Calculated properties

Compound  Symmetry  Method  Result
Ti4Sc9N14  P-1, no. 2  r²SCAN  bulk modulus 209 GPa
NaGeSi2As3  P63, no. 173  r²SCAN  largest coupling of a longitudinal thickness vibration 6.2 %; largest longitudinal piezoelectric strain coefficient 13.5 pC/N; largest longitudinal piezoelectric stress coefficient 0.96 C/m²; largest transverse coefficient e31,f of a clamped film 0.35 C/m²; largest longitudinal piezoelectric voltage coefficient 71.3 mV m/N; largest harvesting figure e31,f²/ε 0.7 GPa